Relaxed structures from a DFT study of these cases:
- P on Si's site with added H near the interface of Al2O3 on Si(001)
- P on Si's site near the interface of Al2O3 on Si(001)

They can include metastable forms and reference structures, such as a clean host or a free molecule. Learned potentials proposed many of the starting structures, and made any amorphous part.

A periodic cell (Al54H5O93PSi103), relaxed in r2SCAN:
256
Lattice="10.8885 0 0 0 10.8885 0 0.0498 0.3116 31.9149" pbc="T T T"
O 1.453 4.243 0.034
O 4.037 7.092 0.106
Si 8.369 2.576 0.548
Si 0.238 5.293 0.523
Si 5.108 5.918 0.529
Si 6.008 10.425 0.491
Si 7.741 8.76 0.634
Si 10.698 0.436 0.678
Si 2.566 3.187 0.687
Si 3.043 8.253 0.712
Si 6.87 1.332 1.841
Si 1.385 6.958 1.805
Si 6.81 6.97 1.834
Si 1.437 1.547 1.95
Si 9.568 4.162 1.872
Si 9.497 9.692 1.88
Si 4.108 4.337 1.978
Si 4.316 9.676 1.996
Si 5.52 2.837 3.149
Si 2.848 0.155 3.228
Si 8.211 5.589 3.158
Si 0.04 8.312 3.171
Si 8.212 0.132 3.349
Si 0.015 2.854 3.316
Si 2.713 5.657 3.308
Si 5.549 8.266 3.368
Si 6.864 4.215 4.539
Si 1.426 9.673 4.546
Si 4.163 1.535 4.597
Si 1.39 4.244 4.641
Si 9.565 6.955 4.559
Si 9.577 1.499 4.678
Si 4.115 6.956 4.67
Si 6.886 9.637 4.707
Si 5.503 5.559 5.946
Si 0.086 0.128 5.961
Si 5.496 0.155 5.989
Si 2.781 2.874 5.966
Si 8.204 2.888 5.972
Si 0.029 5.611 5.97
Si 2.758 8.337 5.976
Si 8.255 8.279 6.014
Si 1.43 1.497 7.336
Si 6.863 1.518 7.346
Si 4.147 4.224 7.322
Si 9.568 4.24 7.337
Si 6.859 6.914 7.34
Si 1.41 6.965 7.334
Si 4.118 9.681 7.346
Si 9.619 9.671 7.332
Si 2.772 0.142 8.724
Si 8.249 0.145 8.684
Si 0.047 2.861 8.683
Si 5.497 2.879 8.693
Si 2.792 5.59 8.673
Si 8.22 5.577 8.72
Si 0.07 8.331 8.699
Si 5.494 8.301 8.684
Si 4.156 1.51 10.045
Si 1.419 4.23 10.021
Si 9.588 6.983 10.034
Si 6.878 9.669 10.029
Si 9.584 1.504 10.084
Si 6.862 4.209 10.081
Si 4.149 6.932 10.064
Si 1.401 9.671 10.099
Si 5.563 0.179 11.386
Si 2.764 2.846 11.374
Si 0.069 5.628 11.352
Si 5.542 5.596 11.443
Si 2.778 8.291 11.415
Si 8.208 8.302 11.415
Si 0.037 0.146 11.484
Si 8.214 2.852 11.461
Si 4.167 4.165 12.7
Si 9.574 4.316 12.693
Si 4.196 9.687 12.666
Si 1.441 1.513 12.803
Si 1.401 6.936 12.779
Si 6.914 6.955 12.849
Si 9.535 9.633 12.833
Si 6.872 1.487 12.886
Si 0.021 2.975 14.008
Si 2.848 5.532 14.009
Si 5.54 8.418 14.082
Si 2.868 10.975 14.063
Si 5.456 2.869 14.201
Si 8.292 5.576 14.219
Si 10.908 8.278 14.181
P 8.192 10.969 14.22
H 8.155 2.602 14.606
Si 4.167 6.984 15.274
Si 9.368 1.798 15.363
Si 1.466 4.207 15.364
Si 1.441 9.692 15.392
Si 6.878 4.186 15.534
Si 4.07 1.48 15.563
Si 9.613 6.946 15.676
Si 6.793 9.697 15.672
Si 0.349 0.62 16.331
Si 2.095 2.262 16.549
Si 5.724 5.916 16.628
Si 2.677 8.145 16.615
Si 0.526 5.81 16.754
Si 8.012 8.124 17.011
Si 5.6 0.485 17.086
Si 8.002 2.77 17.101
O 1.582 7.018 17.16
O 6.86 6.964 17.259
O 6.971 1.413 17.515
H 0.051 0.37 17.777
H 4.944 5.395 17.77
O 3.596 8.732 17.796
O 2.152 2.345 18.211
O 0.423 5.042 18.198
O 8.527 8.786 18.383
O 8.298 3.337 18.558
O 5.196 0.379 18.719
Al 1.039 3.623 19.241
Al 1.588 0.846 19.26
O 1.462 10.025 19.257
Al 7.018 0.894 19.415
Al 3.731 8.26 19.449
O 8.774 0.614 19.617
O 2.485 4.657 19.597
O 5.432 7.612 19.595
O 0.33 2.049 19.692
O 5.407 4.689 19.837
Al 1.151 6.045 19.752
O 7.908 5.615 19.871
Al 8.641 9.642 19.936
Al 6.245 6.15 20.038
O 2.243 7.471 19.995
O 10.682 7.207 20.09
Al 7.615 3.778 20.193
O 6.565 2.288 20.338
Al 0.846 8.782 20.347
O 6.898 10.164 20.314
Al 4.429 0.206 20.412
O 2.876 1.042 20.49
Al 9.821 1.603 20.641
Al 3.89 4.416 20.577
O 0.253 4.679 20.568
Al 9.116 6.626 20.708
O 4.278 9.397 20.693
O 10.163 9.627 20.812
Al 6.021 8.708 20.97
O 8.074 8.108 21.084
O 9.067 3.132 21.2
O 4.115 3.023 21.634
O 6.1 6.615 21.787
O 5.215 0.72 21.929
Al 2.784 1.898 22.045
O 3.399 5.49 22.004
O 10.603 0.928 22.055
Al 5.833 2.49 22.08
O 6.919 4.051 22.066
Al 10.428 4.419 22.146
O 1.377 9.209 22.106
O 9.077 5.687 22.241
O 1.502 3.115 22.37
Al 10.64 10.03 22.52
O 6.212 9.132 22.739
Al 4.646 6.46 22.751
O 7.356 1.662 22.924
Al 8.203 8.44 22.889
Al 6.661 10.923 22.914
Al 8.319 3.109 22.997
Al 2.166 4.637 22.976
O 0.713 5.598 23.053
Al 7.217 5.573 23.104
O 9.993 8.298 23.179
O 2.165 0.893 23.334
O 3.978 7.958 23.261
O 8.346 10.211 23.258
Al 2.423 8.762 23.406
Al 0.415 1.8 23.525
O 10.063 3.166 23.475
Al 10.899 6.983 23.945
O 5.285 2.725 23.972
O 5.479 5.567 23.989
O 7.65 7.147 23.962
O 7.939 4.345 24.32
Al 4.977 9.171 24.277
O 10.75 10.81 24.251
O 2.985 4.119 24.427
O 5.731 10.819 24.507
O 1.461 7.834 24.572
Al 4.746 4.2 24.709
O 3.199 9.754 24.718
Al 9.133 10.478 24.843
Al 2.147 0.437 25.088
Al 5.074 1.416 25.094
O 1.037 2.047 25.307
O 10.249 6.152 25.358
Al 8.868 5.058 25.597
Al 7.397 7.676 25.65
O 5.707 8.284 25.649
O 3.446 1.568 25.704
O 8.553 9.041 25.709
Al 2.313 3.153 25.856
O 8.56 0.608 26.19
Al 1.998 8.434 26.196
O 7.719 6.095 26.45
O 1.437 10.214 26.437
O 4.491 4.339 26.487
O 5.876 2.013 26.567
O 1.847 4.907 26.553
O 9.87 4.221 26.816
O 3.468 7.434 26.759
Al 0.28 5.741 26.913
Al 3.39 5.7 27.064
Al 7.356 1.369 27.18
O 0.797 7.516 27.182
Al 5.183 8.108 27.42
Al 8.228 9.748 27.371
O 2.733 2.889 27.736
Al 4.726 2.861 27.68
O 7.246 8.287 27.687
Al 0.409 10.859 27.74
Al 9.672 2.975 27.998
O 9.938 9.72 27.965
O 7.961 2.646 28.181
Al 7.613 6.587 28.175
O 7.052 10.885 28.219
O 10.616 1.517 28.336
O 5.652 6.539 28.265
O 4.678 9.423 28.383
O 9.434 6.887 28.536
Al 10.644 8.128 28.486
O 0.514 5.225 28.683
O 4.43 1.35 28.777
O 3.315 5.276 28.847
Al 2.701 1.538 28.95
Al 1.904 4.191 28.871
O 1.798 10.936 28.931
O 5.6 3.772 28.958
Al 5.453 10.75 29.12
O 7.959 5.221 29.298
Al 5 5.396 29.417
Al 7.282 3.634 29.534
Al 9.812 5.407 29.62
O 9.905 3.511 29.687
O 1.645 2.689 29.896
O 0.572 8.571 29.889
Al 10.85 2.07 30.179
Al 1.406 9.936 30.373
O 5.708 10.915 30.839
O 0.394 0.423 31.029
O 5.528 5.551 31.034
O 7.534 3.156 31.157
O 10.292 6.013 31.169
H 8.211 8.696 31.164
H 3.433 2.878 31.523
O 2.627 9.618 31.501
O 9.788 1.982 31.884

A periodic cell (Al54H5O93PSi103), relaxed in r2SCAN:
256
Lattice="10.8885 0 0 0 10.8885 0 0.0498 0.3116 31.9149" pbc="T T T"
O 1.431 4.247 0.035
O 4.015 7.102 0.102
Si 8.355 2.59 0.54
Si 0.221 5.304 0.521
Si 5.088 5.931 0.528
Si 5.986 10.441 0.486
Si 7.715 8.773 0.636
Si 10.679 0.45 0.675
Si 2.544 3.196 0.696
Si 3.026 8.265 0.71
Si 6.842 1.354 1.827
Si 1.362 6.975 1.799
Si 6.782 6.986 1.838
Si 9.543 4.179 1.867
Si 9.47 9.71 1.879
Si 1.409 1.56 1.957
Si 4.083 4.354 1.979
Si 4.292 9.693 1.994
Si 5.492 2.851 3.145
Si 2.819 0.165 3.23
Si 8.182 5.602 3.157
Si 0.011 8.325 3.166
Si 8.176 0.156 3.337
Si 10.869 2.869 3.316
Si 2.683 5.674 3.305
Si 5.518 8.283 3.37
Si 6.83 4.23 4.538
Si 1.391 9.685 4.545
Si 4.129 1.552 4.593
Si 1.355 4.264 4.636
Si 9.534 6.971 4.556
Si 9.531 1.518 4.675
Si 4.078 6.975 4.668
Si 6.852 9.666 4.699
Si 0.034 0.137 5.949
Si 5.465 5.577 5.94
Si 5.455 0.172 5.99
Si 2.74 2.889 5.957
Si 8.165 2.909 5.98
Si 10.882 5.627 5.971
Si 2.718 8.349 5.98
Si 8.221 8.309 5.997
Si 1.368 1.513 7.309
Si 6.822 1.533 7.349
Si 4.102 4.244 7.312
Si 9.529 4.268 7.346
Si 1.369 6.979 7.344
Si 6.82 6.955 7.312
Si 4.073 9.698 7.349
Si 9.583 9.678 7.341
Si 2.681 0.147 8.696
Si 8.209 0.156 8.684
Si 5.443 2.9 8.681
Si 10.894 2.87 8.682
Si 2.75 5.603 8.679
Si 8.184 5.646 8.697
Si 0.026 8.335 8.723
Si 5.457 8.316 8.68
Si 4.048 1.525 9.987
Si 1.37 4.243 10.027
Si 6.812 4.287 10.014
Si 6.838 9.679 10.031
Si 9.54 1.515 10.085
Si 4.104 6.957 10.065
Si 9.54 7.011 10.085
Si 1.342 9.684 10.124
Si 5.438 0.187 11.286
Si 2.71 2.854 11.377
Si 8.15 2.934 11.355
Si 0.025 5.618 11.385
Si 5.502 5.62 11.436
Si 2.737 8.3 11.432
Si 10.851 0.146 11.524
Si 8.17 8.354 11.48
Si 6.71 1.605 12.632
Si 4.143 4.165 12.686
Si 9.522 4.273 12.711
Si 4.177 9.693 12.668
Si 1.395 1.507 12.809
Si 1.395 6.903 12.801
Si 6.886 6.944 12.86
Si 9.527 9.627 12.957
H 7.575 0.703 13.427
Si 2.815 5.486 14.018
Si 5.433 2.851 14.139
Si 10.799 2.877 14.055
Si 5.525 8.414 14.095
Si 2.85 10.98 14.067
Si 8.267 5.549 14.237
Si 10.892 8.21 14.212
P 8.742 10.381 15.004
Si 4.167 6.941 15.273
Si 1.419 4.147 15.368
Si 1.447 9.654 15.381
Si 6.831 4.141 15.516
Si 4.127 1.452 15.553
Si 9.539 1.558 15.593
Si 9.57 6.898 15.728
Si 6.748 9.555 15.811
Si 0.562 0.61 16.465
Si 2.223 2.285 16.605
Si 2.683 8.11 16.618
Si 5.65 5.787 16.662
Si 0.517 5.774 16.77
Si 7.944 2.681 17.043
Si 5.593 0.395 17.111
Si 7.895 7.949 17.128
O 1.575 6.992 17.159
O 6.812 6.708 17.448
O 6.97 1.337 17.518
H 4.768 5.197 17.689
O 3.609 8.705 17.789
H 0.233 0.299 17.886
O 0.448 5.015 18.22
O 2.256 2.37 18.269
O 8.27 3.334 18.459
O 8.471 8.644 18.465
O 5.192 0.347 18.746
Al 1.641 0.843 19.29
Al 1.105 3.618 19.261
O 1.559 10.012 19.3
Al 7.032 0.864 19.427
Al 3.743 8.283 19.458
O 8.795 0.585 19.598
O 2.542 4.682 19.584
O 5.446 7.643 19.585
O 0.363 2.043 19.668
O 5.474 4.704 19.799
Al 1.195 6.041 19.755
O 7.965 5.612 19.867
Al 6.303 6.183 19.959
O 2.275 7.468 20.006
Al 8.653 9.607 19.955
Al 7.629 3.78 20.141
O 10.723 7.196 20.103
O 6.591 2.282 20.317
O 6.916 10.153 20.348
Al 0.888 8.771 20.363
Al 4.447 11.081 20.441
O 2.911 1.047 20.523
Al 9.848 1.594 20.615
Al 3.955 4.435 20.556
O 0.328 4.667 20.59
Al 9.152 6.632 20.713
O 4.291 9.388 20.735
O 10.199 9.622 20.797
Al 6.033 8.685 21.001
O 9.082 3.124 21.146
O 8.114 8.105 21.112
O 4.165 3.042 21.615
O 6.125 6.639 21.745
O 5.238 0.73 21.942
O 10.639 0.929 22.032
O 6.949 4.057 22.045
O 3.441 5.499 21.986
Al 2.847 1.912 22.066
Al 5.871 2.498 22.069
O 1.402 9.207 22.117
Al 10.471 4.436 22.151
O 9.116 5.685 22.24
O 1.556 3.115 22.38
Al 10.668 10.035 22.513
Al 4.683 6.472 22.731
O 6.239 9.134 22.761
O 7.387 1.668 22.907
Al 8.235 8.446 22.905
Al 6.69 10.929 22.915
Al 8.351 3.116 22.958
Al 2.208 4.65 22.962
O 0.752 5.607 23.059
Al 7.251 5.574 23.086
O 10.024 8.306 23.185
O 8.379 10.221 23.249
O 2.204 0.892 23.335
O 4.006 7.958 23.268
O 10.094 3.166 23.435
Al 2.455 8.768 23.413
Al 0.453 1.805 23.503
Al 0.043 6.992 23.949
O 5.311 2.734 23.963
O 5.518 5.57 23.962
O 7.678 7.142 23.958
O 10.774 10.826 24.24
O 7.975 4.344 24.3
Al 5.005 9.178 24.282
O 3.02 4.138 24.419
O 5.762 10.83 24.512
O 1.49 7.843 24.579
Al 4.78 4.214 24.7
O 3.229 9.761 24.726
Al 9.159 10.49 24.836
Al 2.173 0.449 25.089
Al 5.098 1.427 25.089
O 1.063 2.063 25.29
O 10.268 6.163 25.355
Al 8.887 5.064 25.586
Al 7.418 7.677 25.645
O 5.73 8.284 25.647
O 3.47 1.583 25.702
O 8.569 9.051 25.694
Al 2.334 3.171 25.844
O 8.58 0.615 26.185
Al 2.023 8.446 26.2
O 7.733 6.095 26.442
O 1.457 10.229 26.434
O 4.513 4.353 26.478
O 1.864 4.921 26.54
O 5.897 2.028 26.56
O 9.888 4.228 26.806
O 3.489 7.442 26.757
Al 0.297 5.752 26.91
Al 3.405 5.708 27.055
Al 7.374 1.377 27.172
O 0.819 7.528 27.182
Al 5.202 8.113 27.415
Al 8.243 9.758 27.358
O 2.746 2.902 27.729
Al 4.74 2.871 27.67
O 7.269 8.292 27.677
Al 0.422 10.869 27.735
Al 9.688 2.985 27.988
O 9.953 9.728 27.952
O 7.977 2.656 28.171
Al 7.629 6.592 28.167
O 7.065 10.893 28.21
O 10.629 1.526 28.329
O 5.672 6.549 28.264
O 4.694 9.432 28.369
O 9.453 6.888 28.518
Al 10.657 8.137 28.479
O 0.53 5.231 28.677
O 4.441 1.36 28.763
O 3.329 5.286 28.838
Al 2.713 1.548 28.941
O 5.611 3.783 28.95
Al 1.92 4.2 28.867
O 1.806 10.947 28.931
Al 5.463 10.76 29.109
O 7.971 5.231 29.291
Al 5.012 5.406 29.413
Al 7.294 3.643 29.52
Al 9.824 5.415 29.61
O 9.915 3.521 29.679
O 1.656 2.699 29.889
O 0.569 8.586 29.889
Al 10.859 2.083 30.175
Al 1.4 9.952 30.373
O 5.698 10.924 30.83
O 0.388 0.439 31.028
O 5.52 5.564 31.035
O 7.53 3.166 31.143
O 10.287 6.027 31.16
H 8.184 8.706 31.167
H 3.414 2.879 31.538
O 2.62 9.634 31.499
O 9.776 1.996 31.879

A periodic cell (Al54H5O93PSi103, charge +1, net moment 1 μB), relaxed in r2SCAN:
256
Lattice="10.8885 0 0 0 10.8885 0 0.0498 0.3116 31.9149" pbc="T T T"
O 1.446 4.231 0.031
O 4.023 7.077 0.105
Si 8.361 2.567 0.542
Si 0.232 5.283 0.52
Si 5.098 5.908 0.527
Si 5.996 10.414 0.482
Si 7.724 8.743 0.623
Si 10.685 0.425 0.67
Si 2.555 3.172 0.685
Si 3.033 8.241 0.709
Si 6.856 1.32 1.829
Si 1.374 6.946 1.8
Si 6.795 6.958 1.831
Si 1.421 1.533 1.947
Si 9.558 4.15 1.866
Si 9.481 9.676 1.866
Si 4.096 4.323 1.973
Si 4.305 9.664 1.992
Si 5.503 2.818 3.137
Si 8.194 5.571 3.15
Si 2.83 0.137 3.22
Si 0.019 8.295 3.158
Si 8.191 0.111 3.333
Si 10.885 2.837 3.311
Si 2.696 5.64 3.3
Si 5.531 8.25 3.363
Si 6.845 4.194 4.527
Si 9.546 6.937 4.548
Si 1.404 9.654 4.533
Si 4.144 1.518 4.585
Si 1.373 4.228 4.632
Si 9.552 1.476 4.662
Si 4.094 6.938 4.659
Si 6.867 9.619 4.698
Si 0.056 0.103 5.944
Si 5.478 5.535 5.93
Si 5.472 0.135 5.977
Si 2.761 2.854 5.954
Si 8.18 2.863 5.958
Si 0.008 5.592 5.958
Si 2.731 8.314 5.961
Si 8.232 8.256 6.002
Si 1.397 1.476 7.31
Si 6.836 1.496 7.335
Si 4.123 4.205 7.312
Si 9.549 4.213 7.316
Si 1.387 6.944 7.326
Si 6.833 6.886 7.32
Si 9.595 9.643 7.321
Si 4.09 9.658 7.328
Si 2.724 0.112 8.692
Si 8.223 0.12 8.666
Si 0.029 2.842 8.666
Si 5.467 2.855 8.682
Si 8.193 5.54 8.692
Si 2.765 5.569 8.665
Si 0.039 8.301 8.693
Si 5.461 8.27 8.658
Si 4.088 1.49 10.005
Si 1.394 4.21 10.018
Si 9.558 6.933 10.013
Si 6.846 9.634 9.996
Si 9.566 1.479 10.057
Si 6.841 4.182 10.065
Si 4.122 6.911 10.055
Si 1.368 9.647 10.089
Si 5.47 0.123 11.309
Si 2.731 2.825 11.376
Si 8.2 2.816 11.438
Si 0.031 5.59 11.356
Si 5.526 5.572 11.423
Si 2.739 8.264 11.406
Si 8.169 8.251 11.375
Si 10.898 0.136 11.473
Si 4.17 4.136 12.684
Si 9.538 4.275 12.715
Si 4.148 9.661 12.661
Si 6.776 1.428 12.76
Si 1.397 1.505 12.817
Si 1.364 6.911 12.775
Si 6.887 6.925 12.838
Si 9.494 9.589 12.768
Si 2.845 5.512 13.992
P 7.918 10.756 14.02
Si 0.025 3.003 14.061
Si 5.489 8.374 14.068
Si 2.849 10.981 14.064
Si 5.467 2.818 14.174
Si 8.268 5.56 14.225
Si 10.855 8.263 14.177
H 8.76 0.937 14.904
Si 4.125 6.965 15.268
Si 1.512 4.209 15.388
Si 1.408 9.686 15.362
Si 6.818 4.194 15.527
Si 4.111 1.454 15.564
Si 9.603 6.909 15.692
Si 6.715 9.618 15.686
Si 9.732 1.992 15.792
Si 0.516 0.619 16.489
Si 2.211 2.296 16.613
Si 5.675 5.907 16.646
Si 2.655 8.155 16.623
Si 0.538 5.8 16.776
Si 8.001 8.086 17.021
Si 5.619 0.465 17.095
Si 7.934 2.807 17.098
O 1.558 7.04 17.171
O 6.843 6.923 17.254
O 7.013 1.388 17.476
H 4.91 5.356 17.78
O 3.608 8.734 17.776
H 0.214 0.281 17.903
O 0.446 5.033 18.213
O 2.245 2.376 18.268
O 8.512 8.783 18.374
O 8.208 3.417 18.528
O 5.221 0.392 18.719
Al 1.639 0.861 19.317
Al 1.088 3.641 19.276
O 1.549 10.033 19.289
Al 7.043 0.902 19.431
Al 3.75 8.294 19.449
O 8.799 0.632 19.598
O 2.528 4.693 19.598
O 5.454 7.643 19.573
O 0.358 2.063 19.676
O 5.454 4.709 19.841
Al 1.186 6.063 19.778
O 7.93 5.655 19.878
Al 8.659 9.649 19.938
Al 6.269 6.189 20.039
O 2.273 7.49 19.997
O 10.712 7.219 20.101
Al 7.587 3.816 20.203
O 6.572 2.296 20.339
O 6.918 10.177 20.313
Al 4.466 0.224 20.44
Al 0.883 8.795 20.366
O 2.92 1.064 20.528
Al 9.842 1.627 20.636
Al 3.93 4.443 20.589
O 0.3 4.69 20.587
Al 9.14 6.652 20.724
O 4.307 9.415 20.7
O 10.195 9.649 20.791
Al 6.044 8.716 20.986
O 8.101 8.135 21.089
O 9.07 3.152 21.17
O 4.153 3.05 21.641
O 6.106 6.665 21.78
O 5.242 0.737 21.953
O 10.633 0.946 22.04
O 3.423 5.515 22.005
Al 2.831 1.925 22.08
Al 5.858 2.506 22.1
O 6.934 4.077 22.063
O 1.395 9.227 22.115
Al 10.456 4.45 22.16
O 9.1 5.703 22.244
O 1.541 3.134 22.373
Al 10.653 10.049 22.518
O 6.244 9.155 22.749
Al 4.662 6.489 22.761
O 7.383 1.685 22.922
Al 8.219 8.464 22.903
Al 6.691 10.945 22.935
Al 8.346 3.131 22.986
Al 2.191 4.66 22.983
O 0.738 5.623 23.06
Al 7.238 5.591 23.117
O 10.012 8.315 23.172
O 2.191 0.907 23.344
O 3.996 7.987 23.265
O 8.38 10.238 23.253
Al 2.442 8.792 23.421
Al 0.441 1.812 23.523
O 10.09 3.18 23.452
O 5.307 2.74 23.977
O 5.503 5.579 23.982
Al 10.918 7.007 23.957
O 7.669 7.162 23.965
O 10.768 10.836 24.243
O 7.966 4.358 24.314
Al 4.996 9.194 24.291
O 3.01 4.135 24.426
O 5.761 10.839 24.522
O 1.477 7.861 24.581
Al 4.768 4.218 24.717
O 3.226 9.782 24.727
Al 9.156 10.502 24.847
Al 2.168 0.459 25.102
Al 5.093 1.433 25.106
O 1.056 2.068 25.304
O 10.261 6.169 25.362
Al 8.883 5.071 25.602
O 5.721 8.292 25.649
O 3.465 1.591 25.715
Al 7.413 7.69 25.659
O 8.565 9.062 25.699
Al 2.325 3.179 25.861
O 8.581 0.628 26.192
Al 2.01 8.446 26.211
O 7.726 6.101 26.447
O 1.448 10.23 26.437
O 4.5 4.354 26.491
O 1.856 4.928 26.538
O 5.894 2.034 26.571
O 9.884 4.231 26.817
O 3.48 7.444 26.76
Al 0.292 5.751 26.92
Al 3.392 5.711 27.068
Al 7.372 1.381 27.182
O 0.811 7.527 27.19
Al 5.191 8.113 27.418
Al 8.24 9.76 27.369
O 2.736 2.906 27.743
Al 4.733 2.871 27.681
O 7.266 8.292 27.676
Al 0.418 10.867 27.743
Al 9.686 2.985 27.998
O 9.949 9.726 27.964
O 7.975 2.657 28.183
Al 7.623 6.591 28.175
O 7.061 10.893 28.214
O 10.628 1.524 28.336
O 5.666 6.551 28.27
O 4.686 9.432 28.372
O 9.448 6.884 28.526
Al 10.651 8.134 28.49
O 0.528 5.227 28.686
O 4.436 1.358 28.771
Al 2.708 1.543 28.948
Al 1.916 4.196 28.895
O 3.322 5.287 28.851
O 1.806 10.939 28.933
O 5.607 3.781 28.956
Al 5.459 10.758 29.11
O 7.967 5.228 29.3
Al 5.009 5.404 29.415
Al 7.288 3.641 29.532
Al 9.82 5.41 29.618
O 9.915 3.516 29.69
O 1.654 2.688 29.905
O 0.571 8.572 29.898
Al 10.856 2.071 30.177
Al 1.409 9.937 30.372
O 5.7 10.912 30.833
O 0.393 0.421 31.026
O 5.531 5.545 31.036
O 7.529 3.154 31.154
O 10.29 6.015 31.17
H 8.191 8.672 31.155
H 3.431 2.858 31.53
O 2.624 9.616 31.505
O 9.778 1.973 31.882
